Calculated properties

Task: estimate the LDA result for AlIn3Ga6P10 (P1, #1) (remark: doubtful: it includes the strain energy of another functional's geometry).
Answer: mixing enthalpy with respect to Imm2 In2Ga3P5 and Imm2 Al2Ga3P5 -0.119 meV/atom